Calculated properties

Crystal, Symmetry, Case, Theory, Ionization energy (IE) calculated with a semilocal XC functional [eV], Electron affinity Eea calculated with a semilocal XC functional [eV]
TlBi₄V₅W₄O₃₂, "P1, no. 1", (001) surface, r²SCAN+rVV10, 9.37, 8.02